Calculated properties

- gaseous Ga(OMe), name: methoxogallium: binary-encounter-Bethe (BEB) theory on G0W0 levels//ωB97X-D3(BJ) (remark: this method missed its lab check) maximum total electron-impact ionization cross section 8.32 Å²
- tetragonal BaTiO3 [P4mm], interstitial Pd: r²SCAN with HSE06 band edges + a polaron self-interaction correction (remark: the perfect host is probably unstable at 0 K; a lower state may be missing) ZPL for capture of a valence-band hole (initial charge state +1) 2.75 eV, reorganisation energy λ for hole capture by a centre of charge +1 1.06 eV, mean energy of the phonons coupled to hole capture by a centre of charge +1 63 meV, lower bound to the Huang-Rhys S factor for hole capture at a centre in charge state +1 17.0, classical activation barrier to radiationless hole capture at a centre of charge +1 0.67 eV, full width at half maximum of the emission band at 300 K for hole capture at charge +1 0.66 eV
- In-Ga-Zn oxide (amorphous, 1:2:1 metal atomic ratio), O atom (bonded to 1 In, 1 Ga and 2 Zn; 3.30 Å from the defect) at an O vacancy (charge 0; the missing O was bonded to 1 In, 1 Ga and 1 Zn; nearest metals Ga at 1.7 Å, Zn at 1.7 Å, In at 2.9 Å, Ga at 3.1 Å and Ga at 3.2 Å): r2SCAN (remark: not checked against measurements; a learned potential made the glass; includes a lasting rearrangement of the glass; with the core hole its sign may differ) ΔEB(O 1s, initial state) with respect to the pristine-film O average 0.19 eV, defect-induced initial-state shift in the O 1s binding energy of the same atom 0.06 eV
- Al(C₂H₅)₃* + CuCl* → Al(C₂H₅)₃Cl* + Cu* on Al/Cu-terminated η2-CuAl(001) (b < c < a setting): optB88-vdW//rev-vdW-DF2 (remark: this method puts whole depositions too far uphill) reaction energy with each species adsorbed separately 0.26 eV
- amorphous In-Ga oxide (In:Ga = 2:1), O atom (bonded to 3 In and 1 Ga; 3.33 Å from the defect) at interstitial H (charge +1; as a hydroxyl; nearest metals Ga at 2.5 Å, In at 2.7 Å, In at 2.8 Å, Ga at 3.1 Å and In at 3.1 Å): LAK on r²SCAN geometries (remark: such values missed their lab check; a learned potential made the glass; includes a lasting rearrangement of the glass) electric quadrupole coupling constant C_Q of the O-17 nucleus 2.38 MHz
- (111) surface of silicon with every outermost atom terminated by a single hydrogen atom, etch step (*Si)Ge(OH)3 + H(g) → *Si• + GeH(OH)3(g) (H• breaking the last Ge-Si back bond, from the Ge side), 1.15 nm² cell: RPBE//r²SCAN+rVV10 (remark: not checked against measurements) E(separated products) − E(separated reactants) -1.19 eV, reaction energy ΔEr (free reactants to adsorbed products, desorption excluded) -1.05 eV, desorption energy of the gas-phase product -0.14 eV
- (B, Ta) co-doped anatase TiO₂ (1 B_Ti + 1 Ta_Ti in 16 f.u.), lowest arrangement found, stress-free, space group P1: r²SCAN+rVV10 (remark: not checked against measurements) smallest lattice constant 3.786 Å, second-longest lattice constant 3.787 Å, length of the longest cell axis 9.491 Å, V/Z 34.02 Å³, Δr_max from ideal atomic positions 1.12 Å
- BAs (F-43m) with Ge on 3.12% of the B sites (1.1×10²¹ cm⁻³), periodic array of neutral dopants, at the undoped r2SCAN lattice, site symmetry -43m: r2SCAN (remark: not checked against measurements) average distance from Ge to its nearest neighbors 2.315 Å, deviation of the germanium position from the ideal site 0.00 Å, average bond length of the replaced host atom before doping 2.072 Å
- HfZrO₄ (hafnium zirconate) [Pc], F–Ga defect pair (F_O–Ga_Hf), polar orthorhombic phase, Hf and Zr in alternate (001) planes, charge -1, spin 1/2, on the O site with 2 Hf and 1 Zr at a mean 2.11 Å, about C1 symmetry, nucleus: Zr with 7 O at 2.01 to 2.30 Å, 3.45 Å from the atom with the most spin: PBEsol on HSE06 geometries (remark: this charge is never the stable one) net spin within the atom's Voronoi cell 0.013 electrons
- wurtzite zinc monoxide, Cu–Li defect pair (Cu_Zn–Liᵢ), charge +1, spin 1/2, about C1 symmetry, nucleus: Zn with 4 O at 1.90 to 2.03 Å and 1 Li at 2.42 Å, 3.49 Å from the atom with the most spin: PBEsol on HSE06 geometries zinc-67 nuclear quadrupole coupling constant (NQCC) -17.1 MHz, net spin within the atom's Voronoi cell 0.002 electrons
- α-quartz SiO₂(0001) surface with 9.7 geminal silanols/nm², band of the antisymmetric Hf-Cl stretch of Cl bonded to Hf (2 modes per cell) at the reacting site after the step O-H* + HfCl4 → O-HfCl3* + HCl, 1.4 nm² cell: r²SCAN+rVV10 (remark: the product may have lower forms) average length of the bonds undergoing the stretching vibration 2.345 Å, longitudinal Cartesian force constant between the bonded atoms 13.1 eV/Å²
- Ru(0001), with a quarter layer of O in hcp hollows (2×2), band of the up-and-down vibration of H bonded to three Ru (one mode per cell) at the reacting site after the step Pt(MeCp)Me3 → C9H15Pt* + H* (Pt(MeCp)Me3 dissociates at a C-H bond of the ring's methyl), 1.0 nm² cell: PBEsol (remark: not checked against measurements; the product may have lower forms) surface-normal component of the infrared intensity per cell 0.0 km/mol
- tetragonal (P42/nmc) HfO2 with La on 6.25% of the cation sites and Nb on 6.25% of the cation sites, clamped to the polar phase's (001) plane at -2% biaxial strain, in its own lowest orientation, one quasi-random Hf28La2Nb2O64 cell: HSE06 on r²SCAN+rVV10 geometries (remark: not checked against measurements; the tetragonal cell is distorted, and is tetragonal only on average) calculated band gap (counting any defect levels) 4.89 eV
- clean Ge(100)-p(2×2) surface with asymmetric dimers, O atom (bonded to 2 O) of intact adsorbed O3, coverage 0.78 per nm²: r²SCAN on r²SCAN+rVV10 geometries (remark: at best metastable, as a reacted form is lower) ground-state q_Bader(O) -0.08 e
- aqueous cleavage of the Si-O bond of Si(CH3)2-O in the ring Si(CH3)2O(SiH2O)2 (a cluster model of a low-k organosilicate) by HF with H3O⁺, 3 further explicit waters, etchant at 1 mol/L, its parts already together, direct path with no adduct: PBE0-D3(BJ)/SMD//B3LYP-D4 (remark: this method missed its lab check; the change with temperature is unreliable) common logarithm of the transition-state theory (TST) rate per bond per second with 1 molar pre-associated etchant at 80 °C -1.7
- interstitial H in the subsurface of Si/Ti-terminated TiSi(210), axes b < c < a, the most weakly bound atom of an adsorbed layer of 10.3 H atoms/nm² (10 per cell), with the others left on the surface, most stable site up to 2.15 Å deep: rev-vdW-DF2 smallest of the three hydrogen vibration frequencies in the rigid-lattice approximation 965 1/cm, vibrational wavenumber of H in the frozen host (intermediate mode of three) 1024 1/cm, vibrational wavenumber of H in the frozen host (highest of its three modes) 1090 1/cm
- aqueous oxidation of the Si-H bond of Si(SiH3)(CH3)(OH)-H (a cluster model of silicon with carbon) by peracetic acid, 3 further explicit waters, etchant at 1 mol/L, multistep oxidation: ωB97M-V/C-PCM//B3LYP-D4 (remark: this method missed its lab check; in ωB97M-V/SMD it lies below a neighboring minimum, so is no barrier from that side) ΔG(TS2, 2 H transfers) vs. separated reactants at 25 °C 91.6 kJ mol⁻¹
- In-Ga-Zn oxide (amorphous, 4:1:1 metal atomic ratio), H atom (neighbours Zn at 1.62 Å (which has 3 O), In at 2.14 Å (6 O); nearest O at 2.55 and 2.73 Å) at an O vacancy holding one H (charge -1; as H on metal; the missing O was bonded to 3 In and 1 Zn; nearest metals In at 1.9 Å, Zn at 2.2 Å, In at 2.3 Å, In at 2.5 Å and Ga at 3.2 Å): HSE06 on r²SCAN geometries (remark: such values missed their lab check, which had only other elements; a learned potential made the glass; it may ionize in a larger cell; metals trap two of the electrons, and in HSE06 such forms are almost never as stable as charge +1) ²H quadrupolar coupling constant (C_Q) 0.051 MHz, η (EFG) 0.36
- Au_5 on clean rutile TiO₂(110), lowest flat-lying form: r²SCAN+rVV10 (remark: depends on the slab's thickness) minimum Au–Au distance within the cluster 2.58 Å, distance to the nearest surface O atom 2.26 Å, Σq_Bader over the cluster atoms 0.61 e, Hirshfeld-partitioned net spin moment on the supported cluster 0.0 μB, E_adh (vs. isolated cluster at its as-adsorbed geometry, positive if bound) 4.06 eV
- amorphous In-Ga oxide (In:Ga = 1:5), O atom (bonded to 3 Ga; 2.05 Å from the defect) at an O vacancy with two H 3.9 and 4.1 Å away (charge 0; as two H on metals; the missing O was bonded to 3 Ga; the metals nearest to the vacant site are Ga at 2.1 Å, Ga at 2.1 Å, Ga at 2.8 Å, Ga at 2.9 Å and Ga at 2.9 Å): HSE06 on r²SCAN geometries (remark: such values missed their lab check; a learned potential made the glass; includes a lasting rearrangement of the glass) electric quadrupole coupling constant C_Q of the O-17 nucleus 6.52 MHz
- nitrogen vacancy near the interface of (0001)-oriented GaN with Al₂O₃, 0.9 Å into the GaN from interface 2, the N face, (000-1), of GaN against Al2O3: TASK (remark: one site in one model; one charge is only metastable; includes a wider rearrangement of the stack; the same calculation in HSE06 missed its lab check) (+2/+1) charge transition level above the VBM of GaN -0.20 eV, (+1/0) charge transition level above the VBM of GaN 3.42 eV
- non-crystalline Ga-Zn oxide of metal composition Ga:Zn = 2:1, O atom (bonded to 2 Ga and 1 Zn; 3.67 Å from the defect) at an O vacancy with two H 3.4 and 5.8 Å away (charge +2; as one H on metal and a hydroxyl; the missing O was bonded to 2 Ga and 1 Zn; the metals nearest to the vacant site are Ga at 1.7 Å, Ga at 2.0 Å, Zn at 2.2 Å, Ga at 3.3 Å and Zn at 3.4 Å): r2SCAN (remark: not checked against measurements; a learned potential made the glass; includes a lasting rearrangement of the glass; without the cell's charged background, about 0.2 eV higher per unit of positive charge; with the core hole its sign may differ) ΔEB(O 1s, initial state) with respect to the pristine-film O average 0.14 eV, defect-induced initial-state shift in the O 1s binding energy of the same atom 0.06 eV
- V_Al near the interfaces of SiO₂ on polar-terminated Al₀.₂₅Ga₀.₇₅N, 5.9 Å into the Al0.25Ga0.75N from interface 1, the metal face, (0001), of Al0.25Ga0.75N against SiO2, at a site bonded to 4 N: r2SCAN (remark: one site in one model; the defect moves or rebonds away from this site; not converged with the cell's size; a broken-symmetry spin state; the same calculation in HSE06 missed its lab check) U_eff (q = +1) -0.06 eV
- a-Al₂O₃ (7.2 F/nm²), surface Al atom (bonded to F and 4 O, and to As of the adsorbate; 1.8 Å below the adsorbate-free surface's top heavy atom) beside intact adsorbed AsH3, coverage 0.90 per nm²: HSE06 ΔSCF on r²SCAN+rVV10 geometries (remark: its lab check passed, but had no case like this; one small patch, and a learned potential made the glass; the surface is metastable, as it has a lower form; its calibration, in a metal, may not carry over) Al 2p3/2 core-level binding energy (CLBE, from the surface's pre-adsorption vacuum level, aligned to one measured peak) 81.72 eV
- bare Al(100), one impact of a neutral 25 eV Ar atom, incident along the normal, on a line that passes 1.06 Å from Al at the top and 1.96 Å from Al at the top, slab at 0 K, depths below the host's highest atom, negative above it: r²SCAN molecular dynamics (remark: one trajectory, not a mean) kinetic energy of the projectile at t = 36 fs 7.31 eV, kinetic energy of the projectile at t = 49.9 fs 3.07 eV, kinetic energy of the projectile at t = 131.7 fs 0.32 eV, kinetic energy of the projectile at t = 201.9 fs 1.10 eV, kinetic energy of the projectile at t = 229.1 fs 1.27 eV, kinetic energy of the projectile at t = 283.7 fs 1.37 eV
- a bilayer of HfSSe (S-Hf-Se from the bottom) on HfSe2 with its upper layer shifted 5/12 of the cell's long diagonal from AbC CbA stacking, sites lettered from the bottom, anions in capitals, strained to a common lattice, AbC AcB is at 1/3: r²SCAN+rVV10 (remark: not checked against measurements) relative energy ΔE (reference: AbC AcB stacking) 6.96 meV per unit cell, interlayer gap Δz between the interfacial atomic planes 3.193 Å, potential step ΔV (upper minus lower vacuum) -34.1 mV
- ferroelectric orthorhombic hafnium(IV) oxide, N incorporated on the O sublattice (N_O), on the O site with 3 Hf neighbours at a mean 2.10 Å, net spin 0 μB at charge +3 and 1 μB at charge +2: HSE06 + one-dimensional multiphonon theory (remark: it has rearranged away from the named sites; a lower electronic state was found; the carrier changes its orbital on the way; one vibration describes it poorly; from an extrapolated curve; near or past the s-wave limit, so it only shows fast capture; such values missed their lab check badly, and real capture can be far faster) electron capture cross section by direct multiphonon emission at 300 K for the defect in charge state +3 5.7e-13 cm², electron capture cross section by direct multiphonon emission at 150 K for the defect in charge state +3 1.2e-12 cm², electron capture cross section by direct multiphonon emission at 450 K for the defect in charge state +3 3.5e-13 cm², direct multiphonon electron capture coefficient at 300 K for the defect in charge state +3 4.8e-06 cm³/s, activation energy of the electron capture cross-section near 300 K, charge state +3 -0.03 eV
- bilayer of BiTeI (Te-Bi-I from the bottom) on BiTeI (I-Bi-Te from the bottom) in AcB CaB stacking, sites lettered from the bottom, anions in capitals: HSE06 on r²SCAN+rVV10 geometries (remark: not checked against measurements) valence band edge Ev at the zone centre relative to the vacuum above the top surface -6.009 eV, share of the VBM partial charge density in layer 1 from the bottom 50 %, share of the VBM partial charge density in layer 2 from the bottom 50 %, E_CBM(Γ) − E_vac (top side) -4.338 eV, projected weight of the lowest-energy conduction band state on layer 1 from the bottom 57 %, projected weight of the lowest-energy conduction band state on layer 2 from the bottom 43 %
- polar orthorhombic (Pca21) HfO₂ with La on 6.25% of the cation sites and V on 6.25% of the cation sites, stress-free, one quasi-random Hf28La2V2O64 cell, uniform polarization reversal through the tetragonal structure: HSE06 on r²SCAN+rVV10 geometries (remark: not checked against measurements; the tetragonal structure is distorted) ferroelectric switching barrier 10.4 meV per formula unit
- Mo substituting for one N atom in the first atomic plane of the N-terminated (101̄1) surface of TaN in the ε phase, Mo relaxes off the site: RPBE on rescaled rev-vdW-DF2 geometries (remark: the same calculation in rev-vdW-DF2 missed its lab check on pure metals) substitution energy of Mo for N, Mo from solid Mo, N returned to gaseous NH₃ minus 3/2 H₂ 3.37 eV
- H_Al in RuAl(100) (Al-terminated, top-plane site), H sits at the side of the vacancy, whose formation is included: rev-vdW-DF2 h_H above the clean-surface top atomic plane -0.80 Å, H offset from the lattice site 0.92 Å, closest hydrogen–ruthenium contact distance 1.82 Å, closest hydrogen–aluminum contact distance 2.10 Å, H Bader charge -0.20 e, maximum host-atom displacement 0.06 Å
- wurtzite gallium mononitride [P6₃mc], B–Cd defect pair (B_Ga–Cd_Ga), charge 0, spin 1/2, about C1 symmetry, nucleus: N with 1 B at 1.61 Å, 2 Ga at 2.03 to 2.04 Å and 1 Cd at 2.35 Å, with the most spin: HSE06 principal component of A(¹⁴N) with the smallest absolute value -3.97 MHz, principal component of A(¹⁴N) with the second-largest magnitude -4.78 MHz, ¹⁴N hyperfine A-tensor eigenvalue with the largest absolute value 89.8 MHz, core polarisation term of the ¹⁴N isotropic HFCC -32.3 MHz